DFT results

Crystal  Space group  Theory  Result
Ca2SnGeS4  No. 144  r²SCAN  computed bandgap energy 1.43 eV
Rb3BaIO6  No. 167  r²SCAN  formation energy -1.54 eV/atom